Simulation summary

| formula | symmetry | case | functional | remark | result |
|---|---|---|---|---|---|
| hexagonal La$_{2}$O$_{3}$ | - | F-vacancy pair (F$_\text{O}$–V$_\text{La}$), ground-state configuration in each charge state | HSE06 | the supercell may bias an open shell's anisotropy; not checked against measurements | transition level above the valence band top at a hydrostatic volume change of +1.5% (-3/-4) 5.239 eV; transition level above the valence band top at -2% biaxial strain in the (001) plane (-3/-4) 5.376 eV; transition level above the valence band top at -1% strain under uniaxial stress along [100] in the most favourable orientation (-3/-4) 5.254 eV; transition level above the valence band top at +1% strain under uniaxial stress along [100] in the most favourable orientation (-3/-4) 5.243 eV |
| diamond cubic Si | Fd-3m | vacancy of Si, in its lowest form at each charge | HSE06 | the spin is unsure | transition level above the valence band top at a hydrostatic volume change of +1.5% (+1/0) 0.243 eV |